Calculated properties

At the DFT (PBEsol) level, MgLa2SiO6 (#87) (remark: without LO-TO splitting) shows a maximum zone-center phonon frequency (no LO-TO splitting) of 760 cm-1.
At the HSE06 hybrid DFT level, tin-site antimony (Sb_Sn) (next to 2 Ge, 1 Si and 1 Sn) in Sn3Ge4Si5 (#8) (substitution level 1/6) shows a DOS near EF (about ±0.4 eV) of 0.186 states/eV per atom.
According to HSE06 hybrid DFT, CsCa2O6I (#146) has a calculated VBM–CBM gap of 4.3 eV.
At the r2SCAN meta-GGA level, neutral interstitial boron (B_i) in Mg3Y3RhPd2 (#157) (27-site supercell, all Δμ = 0 relative to the elemental phases) shows a formation enthalpy of 1.0 eV.
At the DFT (PBEsol) level, a SrRuOsO6(11-20) slab (#149) (d_slab = 5.3 Å) shows a magnetization M of 0.0 μB/atom.
According to r2SCAN meta-GGA, scandium-site magnesium (Mg_Sc) in YScAl2N4 (#10) (substitution level 1/4) has a ΔE_sub of 3.1 eV.
At the r2SCAN meta-GGA level, cobalt-site nickel (Ni_Co) (next to 5 Hf and 2 Zr) in Hf3ZrCo2 (#26) (substitution level 1/8) shows a unit-cell parameter a of 4.398 angstrom, a b-axis length of 7.795 angstrom, a c-axis length of 6.339 angstrom, a ⟨dNN⟩ (dopant site, 7-fold coordination) of 2.691 angstrom and a volumetric strain based on volume per atom of 0.176 %.
According to HSEsol, Na3Ag2AuC6 (C2/m) has an electron effective mass m* of 0.33 m_0.
According to DFT-LDA, neutral gallium on the yttrium site (Ga_Y) in Mg3Y3CuZnGa (#143) (27-atom simulation cell) has a DOS near EF (about ±0.4 eV) of 0.694 states/eV per atom.
At the DFT-LDA level, MnRh2Pd6 (#12) (remark: not the ground state; doubtful: it includes the strain energy of another functional's geometry) shows a formation energy from the elements of 0.1 eV/atom.
According to HSE06 hybrid DFT, a neutral Si vacancy (site 2 of 3) in Ge5Si3 (Pm) (32-atom cell) has a calculated largest energy gap near the Fermi level of 0.263 eV and a calculated occupied-unoccupied gap of 0.000 eV.
According to PBEsol+D3(BJ), In2GaBNP3 (#1) (remark: doubtful: it includes the strain energy of another functional's geometry) has a formation energy from the elements of -0.2 eV/atom.
At the DFT-LDA level, the (100) surface of CuBiS2 (Fdd2) (9.5 Å film) shows an ionization energy of 4.8 eV.
At the PET-OMat-S (machine-learned potential) level, cobalt-site iron (Fe_Co) (site 2 of 3) in Co3NiSi2 (#31) (substitution level 1/12) shows a ΔE_sub of 0.2 eV.
At the r2SCAN meta-GGA level, ZrMnZn2Cu2 (#44) shows a DOS near EF (about ±0.4 eV) of 0.563 states/eV per atom, a spin polarisation of the electronic states near the Fermi level of -76.47 %, a Voigt–Reuss–Hill shear modulus of 60.55 GPa, an aggregate Young's modulus Y (VRH) of 156.2 GPa, a highest Gamma-point phonon wavenumber of the calculated cell of 316.2 cm-1 and a highest spin moment of any atom of 3.936 Bohr magnetons.
According to optPBE-vdW, Ta2Ni3 (P4/nmm) has a DOS near EF (about ±0.2 eV) of 0.505 states/eV per atom.
At the WC level, a PdAuSb2(10-10) slab (#164) (d_slab = 14.7 Å) (remark: doubtful: it includes the strain energy of another functional's geometry) shows a surface energy per unit area of 0.7 J/m^2.
According to optPBE-vdW, Mo3Ga3B (Imm2) (remark: doubtful: it includes the strain energy of another functional's geometry) has a Mo3B4–Mo3Ga4 mixing energy (Immm endmembers as reference) of 239.6 meV/atom.
At the DFT (PBEsol) level, iron-site manganese (Mn_Fe) (site 1 of 3) in Fe3Co2Ni3 (#99) (16.7% Mn doping) (remark: doubtful) shows a unit-cell parameter a of 2.456 angstrom, a c-axis length of 14.04 angstrom, a ⟨dNN⟩ (dopant site, 12-fold coordination) of 2.462 angstrom and a volumetric strain based on volume per atom of -0.886 %.
At the HSE06 hybrid DFT level, neutral rubidium on the silver site (Rb_Ag) in FrRb2Ag3Sb2 (#166) (32-site supercell, all Δμ = 0 relative to the elemental phases) (remark: doubtful: it includes the strain energy of another functional's geometry) shows a formation enthalpy of 1.2 eV.
At the PET-OMAD-S (machine-learned potential) level, a neutral sulfur vacancy (V_S) (next to 5 Cd and 1 Sn) in Cd3SnS4 (#123) (32-site supercell, all Δμ = 0 relative to the elemental phases) shows a formation enthalpy of 2.4 eV.
According to HSE06 hybrid DFT, La4Zn2In (#166) has a DOS near EF (about ±0.2 eV) of 0.846 states/eV per atom.
At the DFT (PBEsol) level, the (110) surface of NbNiCuAl (F-43m) (8.5 Å film) shows a WF of 4.7 eV.
At the SCAN+rVV10 level, a neutral barium vacancy (V_Ba) (12-fold site) in Ba3Er2O5Cl2 (#139) (24-site supercell, all Δμ = 0 relative to the elemental phases) (remark: doubtful: it includes the strain energy of another functional's geometry) shows a formation enthalpy of 9.3 eV.
At the r2SCAN meta-GGA level, tin-site antimony (Sb_Sn) (site 4 of 4) in Ag9Cu3Sn4 (#6) (substitution level 1/8) shows a DOS near EF (about ±0.4 eV) of 0.269 states/eV per atom.
At the r2SCAN meta-GGA level, Tl substituting for Sn in rock-salt SnTe (Fm-3m) (1 in 16) (remark: doubtful) shows a ΔE_sub of -0.1 eV.
At the MS0 level, the (11-20) surface of Cs2NaMnH6 (P-3m1) (9.3 Å film) shows an electron affinity of 1.4 eV.
According to HSE06 hybrid DFT, a neutral Pb vacancy in MgPb2S3 (Immm) (30-atom cell) has a calculated largest energy gap near the Fermi level of 1.345 eV and a calculated occupied-unoccupied gap of 0.000 eV.
At the BEEF-vdW level, Sr2AgPdNi2Au6 (#5) (remark: doubtful: it includes the strain energy of another functional's geometry) shows a Sr2AgPdAu8–Sr2AgPdNi8 mixing energy (P-6m2 endmembers as reference) of -11.34 meV/atom.
At the r2SCAN meta-GGA level, bismuth-site antimony (Sb_Bi) in BiTlF6 (#148) (substitution level 1/4) shows a ΔE_sub of 0.6 eV.
At the HISS level, an isolated sheet of TiP2O6F2 (#164) (1-layer-thick film) shows a calculated VBM–CBM gap of 5.0 eV.
At the HSE06 hybrid DFT level, AgPt3AlGa (#26) (remark: doubtful: it includes the strain energy of another functional's geometry) shows an Ag4AlGa–Pt4AlGa mixing energy (Pmc21 endmembers as reference) of -63.83 meV/atom.